Formula & Symmetry & Functional & Formation enthalpy [eV atom⁻¹] \\
\hline
BiIn2O3F3 & Pca21 & r²SCAN & -2.16 \\
TlYThTe4 & P2/m & r²SCAN+rVV10 & -1.28 \\
hexagonal BaHfTe$_2$ & #194 & r²SCAN+rVV10 & -1.15 \\
Rb7Sc15S18 & R-3 & GGA-PBEsol & -1.70 \\
MgNi2O4 & Imma & r²SCAN+U & -1.60 \\
monoclinic CuGaGe$_2$P$_4$ & #7 & r²SCAN+rVV10 & -0.23 \\
monoclinic Ba$_{31}$O$_{30}$(OH)Br & #5 & r²SCAN & -2.70 \\
monoclinic Ni$_5$O$_6$ & #12 & r²SCAN+U & -1.08 \\
monoclinic CaBiZnVO$_6$ & #11 & r²SCAN & -2.30 \\
tetragonal SrLa$_2$Cu$_2$O$_7$ & #139 & r²SCAN & -2.39 \\
orthorhombic Ga$_3$SbO$_6$F$_2$ & #65 & optB86b-vdW & -2.00 \\
rhombohedral EuSi$_{62}$S & #160 & r²SCAN & 0.03 \\
tetragonal TaNbO$_5$ & #109 & r²SCAN & -2.98 \\
trigonal BeAl$_2$SbAsTe & #156 & r²SCAN+rVV10 & -0.38 \\
alpha-Hg$_2$Te$_2$O$_7$ & - & r²SCAN & -0.83 \\
monoclinic Al$_2$V$_4$O$_{13}$ & #12 & r²SCAN & -2.70 \\
tetragonal Na$_4$IrO$_5$ & #79 & r²SCAN & -1.40 \\
Ti2CoAl2Si & Cmcm & r²SCAN & -0.55 \\
rhombohedral Sm$_6$MoO$_{12}$ & #148 & HSE06 & -3.27 \\
BaB2O4 & Pbcn & r²SCAN+rVV10 & -2.92 \\
tetragonal W$_4$ReAlSi$_4$ & #129 & r²SCAN & -0.26 \\
monoclinic La$_2$TiN$_3$ & #15 & r²SCAN & -1.65 \\
cubic LiLa$_3$SnTe$_3$ & #221 & r²SCAN+rVV10 & -1.52 \\
orthorhombic Mg$_3$AsN & #74 & r²SCAN & -0.90 \\